First-principles data

Crystal & Method & Shortest interfacial C–Rh bond, adsorbate C to surface Rh [angstrom] & Length of the longest C-C bond within the adsorbed species [angstrom] \\
\hline
CH2CHCHCH2 adsorbed on Rh(111) & rev-vdW-DF2 & 2.17 & 1.46 \\